First-principles data

When Al at the Fe position in orthorhombic Fe2CoNi5 in Pmmm, orthorhombic (1 in 8) is calculated with GGA-PBEsol, the lattice constant a is 3.471 Å, the lattice parameter b is 3.530 Å, the c-axis lattice parameter is 6.936 Å, the average of the 12 shortest interatomic distances from the doping site is 2.490 Å and the relative variation of the volume per atom is 0.229 %.